TiTaO$_{4}$ (No. 12) / DFT (PBEsol) / net magnetic moment μ 0.07 μB per atom
Mn$_{13}$Co$_{2}$ (No. 12), under an applied pressure of 2.5 GPa / r2SCAN meta-GGA (remark: doubtful: the cell isn't fully relaxed) / net magnetic moment μ 3.35 μB per atom